Simulation summary

- Be₃Ca in #194: mBEEF (remark: doubtful: it includes the strain energy of another functional's geometry) mixing energy relative to Be and Ca in the P63/mmc structure 248.3 meV/atom